Calculated properties

Q: What does r²SCAN give for HfRb2F6 [Fm-3m, No. 225]?
A: The magnetic moment is 0.00 μB/atom.

Task: estimate the r²SCAN result for In3Pd2 [P-3m1, No. 164].
Answer: magnetic moment 0.00 μB/atom

Task: estimate the GGA-PBE result for CrTaScB6 [Pmma, No. 51].
Answer: magnetic moment 0.00 μB/atom

Q: What does r2SCANh give for ScY3O6 [R-3, No. 148]?
A: The magnetic moment is 0.00 μB/atom.

Q: What does r2SCAN+U give for MnHAsO3 [P21, No. 4]?
A: The magnetic moment is 0.00 μB/atom.

Q: What does r2SCAN+rVV10 give for VLaF7 [Pmmn, No. 59]?
A: The magnetic moment is 0.00 μB/atom.

Q: What does GGA-PBE give for trigonal Bi2Cs3Cl9 [P-3m1, No. 164]?
A: The magnetic moment is 0.00 μB/atom.

Q: What does r²SCAN give for ScOI [Pmmn, No. 59]?
A: The magnetic moment is 0.00 μB/atom.

Q: What does r2SCAN+rVV10 give for EuLiF3 [Pnma, No. 62]?
A: The magnetic moment is 1.40 μB/atom.

Task: estimate the r²SCAN result for Cu2BaP4 [Fddd, No. 70].
Answer: magnetic moment 0.00 μB/atom

Q: What does r²SCAN give for SrSi2 [P63/mmc, No. 194]?
A: The magnetic moment is 0.00 μB/atom.

Task: estimate the r²SCAN result for PdTi6Sb2 [P-62m, No. 189].
Answer: magnetic moment 0.00 μB/atom

Task: estimate the r2SCAN+U result for Co2F7 [C2221].
Answer: magnetic moment 0.00 μB/atom

Q: What does r²SCAN give for Mo3Be [Cmcm]?
A: The magnetic moment is 0.00 μB/atom.

Task: estimate the r2SCAN+rVV10 result for BiPbNaTe3 [Cm, No. 8].
Answer: magnetic moment 0.00 μB/atom

Task: estimate the r2SCAN+U+rVV10 result for MoCrCl6 [R-3, No. 148].
Answer: magnetic moment 0.75 μB/atom

Task: estimate the GGA-PBE result for Ir2SnB2 [Fddd].
Answer: magnetic moment 0.00 μB/atom

Q: What does r²SCAN give for ZnCaGe [P63/mmc, No. 194]?
A: The magnetic moment is 0.00 μB/atom.

Q: What does HSEsol give for RbInTe2 [I4/mcm]?
A: The magnetic moment is 0.00 μB/atom.

Task: estimate the r2SCANh result for Li4O(SO4) [C2].
Answer: magnetic moment 0.00 μB/atom

Task: estimate the r2SCAN+rVV10 result for Mn2MgLi3N3 [Imm2, No. 44].
Answer: magnetic moment 0.00 μB/atom

Q: What does r²SCAN give for chalcopyrite SnBeAs2?
A: The magnetic moment is 0.00 μB/atom.

Task: estimate the r2SCAN+U result for VCrO4 [Pnma, No. 62].
Answer: magnetic moment 0.00 μB/atom

Q: What does r²SCAN give for Co2TcW2Si [Cmcm, No. 63]?
A: The magnetic moment is 0.00 μB/atom.